| Formula | System | Theory | Remark | Oxygen-17 quadrupolar coupling C_Q [MHz] |
|---|---|---|---|---|
| a-InGaZnO4 (cooling rate 3 K/ps) | O atom (bonded to 2 In, 1 Ga and 1 Zn at 1.90 to 2.23 Å), quenched, defect-free, sample ID 3 | HSE06 on r2SCAN geometries | such values missed their lab check; a learned potential made the glass | -3.00 |